{"compound": "cassiterite (tin dioxide)", "system": "defect pair of substitutional Ga on the Sn site and substitutional Sb on the Sn site, charge +1, spin 1/2, about Cs symmetry, nucleus: Sn with 6 O at 2.07 Å, 4.66 Å from the atom with the most spin", "method": "DD-PBE0 on HSE06 geometries", "remark": "the isotropic part lacks core polarization", "isotropic ¹¹⁹Sn hyperfine coupling a [MHz]": 14.4, "axial ¹¹⁹Sn hyperfine coupling b (A∥ = a + 2b) [MHz]": 0.40}
{"compound": "diamond (carbon)", "system": "defect pair of Be at a substitutional site and Sn at a substitutional site, charge +1, spin 1/2, about Cs symmetry, nucleus: Sn with 6 C at 1.97 to 2.28 Å and 1 Be at 2.08 Å, part of the defect, 2.0 Å from the atom with the most spin", "method": "HSE06", "remark": "the isotropic part lacks core polarization", "isotropic ¹¹⁹Sn hyperfine coupling a [MHz]": 810, "axial ¹¹⁹Sn hyperfine coupling b (A∥ = a + 2b) [MHz]": -80.6}
{"compound": "zircon-type hafnium silicate", "system": "substitutional Sn on the Hf site, charge -1, spin 1/2, about D2d symmetry, nucleus: Sn with 8 O at 2.20 to 2.40 Å, part of the defect and with the most spin", "method": "DD-PBE0 on HSE06 geometries", "remark": "this charge is never the stable one; the isotropic part lacks core polarization", "isotropic ¹¹⁹Sn hyperfine coupling a [MHz]": -33046, "axial ¹¹⁹Sn hyperfine coupling b (A∥ = a + 2b) [MHz]": -7.47}
{"compound": "β-gallium oxide", "system": "defect pair of substitutional Li on the Ga site and substitutional Sn on the Ga site, charge 0, spin 1/2, on the Ga site with 6 O at a mean 2.00 Å and the Ga site with 6 O at a mean 2.00 Å, about C1 symmetry, nucleus: Sn with 6 O at 1.96 to 2.14 Å, part of the defect, 4.79 Å from the atom with the most spin", "method": "DD-PBE0 on HSE06 geometries", "remark": "the isotropic part lacks core polarization", "isotropic ¹¹⁹Sn hyperfine coupling a [MHz]": 1.77, "axial ¹¹⁹Sn hyperfine coupling b (A∥ = a + 2b) [MHz]": -0.23}
{"compound": "Si (silicon)", "system": "defect pair of Se at a substitutional site and Sn at a substitutional site, charge +1, spin 1/2, about C3v symmetry, nucleus: Sn with 3 Si at 2.52 Å and 1 Se at 2.71 Å, part of the defect, 4.15 Å from the atom with the most spin", "method": "r2SCAN on HSE06 geometries", "remark": "probably depends on the cell's size; the isotropic part lacks core polarization", "isotropic ¹¹⁹Sn hyperfine coupling a [MHz]": 49.6, "axial ¹¹⁹Sn hyperfine coupling b (A∥ = a + 2b) [MHz]": -45.8}
{"compound": "monoclinic hafnium oxide", "space_group": "P2_1/c, no. 14", "system": "defect pair of substitutional S on the O site and substitutional Sn on the Hf site, charge -1, spin 1/2, on the O site with 3 Hf at a mean 2.08 Å, about C1 symmetry, nucleus: Sn with 4 O at 2.04 to 2.27 Å and 1 S at 2.38 Å, part of the defect and with the most spin", "method": "HSE06", "remark": "this charge is never the stable one; the isotropic part lacks core polarization", "isotropic ¹¹⁹Sn hyperfine coupling a [MHz]": -21663, "axial ¹¹⁹Sn hyperfine coupling b (A∥ = a + 2b) [MHz]": -70.5}
{"compound": "cubic yttrium oxide", "system": "substitutional Sn on the Y site, charge -2, spin 1/2, on the Y site with 6 O at a mean 2.28 Å, about C3 symmetry, nucleus: Sn with 3 O at 2.39 to 2.40 Å, part of the defect and with the most spin", "method": "PBEsol on HSE06 geometries", "remark": "this charge is never the stable one; the isotropic part lacks core polarization", "isotropic ¹¹⁹Sn hyperfine coupling a [MHz]": 267, "axial ¹¹⁹Sn hyperfine coupling b (A∥ = a + 2b) [MHz]": -388}
{"compound": "alpha-quartz silica", "space_group": "P3_221, no. 154", "system": "defect pair of substitutional P on the Si site and substitutional Sn on the Si site, charge 0, spin 1/2, about C1 symmetry, nucleus: Sn with 4 O at 1.96 to 2.17 Å, part of the defect and with the most spin", "method": "HSE06", "remark": "the isotropic part lacks core polarization", "isotropic ¹¹⁹Sn hyperfine coupling a [MHz]": -16124, "axial ¹¹⁹Sn hyperfine coupling b (A∥ = a + 2b) [MHz]": -213}